Simulation summary

1. Rb4ZnCdPbSn (Cm): HSE06 average distance between Rb and its 15 nearest neighbours 4.194 Å